First-principles data

At the the bands' velocities (r2SCAN, with PBEsol's spin-orbit correction) level, tetragonal Hf$_{4}$GaGe (space group No. 124) (spin-orbit: if heavy) shows a Drude plasma energy at the r2SCAN level, with any correction for the spin-orbit interaction of 3.50 eV.
According to r²SCAN, tetragonal HfPd$_{15}$Pb$_{4}$ (space group No. 123) has a r2SCAN plasma frequency of 2.01 eV, a r2SCAN square-wire resistivity ρ (w = 8 nm, T = 300 K) of 85.4 μΩ·cm, an electrical resistivity due to phonon scattering at 77 K, calculated with Ziman's formula and the r2SCAN functional of 8.64 μΩ·cm, a Drude relaxation time at 300 K (r2SCAN) of 28.2 fs, a phonon-limited (1/ρ)(dρ/dT) at T = 300 K of 0.346 % per K and a resistivity anisotropy ρ$_{max}$/ρ$_{min}$ (r2SCAN) of 1.94.
At the Boltzmann equation in r2SCAN, with O's mass set to 55 level, monoclinic Mn$_{5}$CrO$_{8}$ (space group No. 12) (temperature: 300, mass of: O, mass: 55.0) shows a mean relative phonon linewidth at 300 K (BTE, r2SCAN, one element's mass changed) of 1.25 %, a wave-like tunneling fraction of the lattice thermal conductivity at 300 K from the Boltzmann transport equation in r2SCAN with the mass of one element altered of 4.58 %, a r2SCAN BTE 4ph share of heat-carrying phonon scattering at T = 300 K with mass substitution on one element of 5.5 % and a κ-weighted median phonon MFP at 300 K with mass substitution on one element (Boltzmann transport, r2SCAN meta-GGA) of 37.1 nm.
According to r²SCAN, Ca3Cu2Al7 (space group R-3m) has a magnetic moment per atom of 0.00 μ_B/atom.
According to Ziman's formula (on r2SCAN's electron-phonon coupling, with PBEsol's spin-orbit correction), tetragonal TaZnGa$_{2}$ (space group No. 123) (spin-orbit: if heavy) has a relative increase in electron-phonon resistivity with temperature at 300 K in r²SCAN (spin-orbit correction included, if any) of 0.346 % per K.
According to r²SCAN, monoclinic CsTlCaO$_{3}$ (space group No. 15) has a ΔE$_{f}$ of -1.78 eV/atom.
According to r²SCAN, a monoclinic Sc$_{2}$AlN(31$\bar{1}$) slab (space group No. 15) has a surface energy γ of 1.32 J m-2.
At the r²SCAN level, high-pressure clinoenstatite (MgSiO$_{3}$) shows a largest eigenvalue of κ$_{lat}$ (r2SCAN, phonon BTE, T = 300 K) of 18.92 W/m·K.
At the r2SCAN+rVV10 level, cubic Pd$_{3}$Bi$_{2}$S$_{2}$ (space group No. 199) shows an average volume per atom of 20.7 A^3/atom.
At the r2SCAN+rVV10 level, Cu3Au-type Zr$_{3}$In shows a bulk modulus of 102 GPa.
At the HSE level, monoclinic Cu$_{2}$HgSiTe$_{2}$Se$_{2}$ (space group No. 5) shows a calculated E$_{g}$ (direct) of 0.84 eV.
At the r2SCAN+rVV10 level, Ca4Al2Si2O11 (space group R-3c) shows an average volume per atom of 10.7 A^3/atom.